DFT results

[CuF₃(OH)(H₂O)]²⁻(aq), square pyramidal, doublet by B3LYP-D4/C-PCM with 12 explicit outer waters => average copper–fluorine bond length 1.972 Å, average Cu–O distance to the hydroxo ligands 1.927 Å, average Cu–Ow bond distance 2.409 Å, H-bond count with outer waters (solute as donor) 2, number of hydrogen bonds donated to the solute by outer-shell water molecules 10
[CuF₃(H₂O)₃]⁻(aq), octahedral, spin multiplicity 2 by B3LYP-D4/C-PCM with 12 explicit outer waters => average copper–fluorine bond length 1.953 Å, average Cu–Ow bond distance 2.355 Å, H-bond count with outer waters (solute as donor) 5, number of hydrogen bonds donated to the solute by outer-shell water molecules 7
aqueous [CuF(H2O)3], tetrahedral, singlet by B3LYP-D4/C-PCM with 12 explicit outer waters => average copper–fluorine bond length 2.228 Å, average Cu–Ow bond distance 2.125 Å, H-bond count with outer waters (solute as donor) 6, number of hydrogen bonds donated to the solute by outer-shell water molecules 5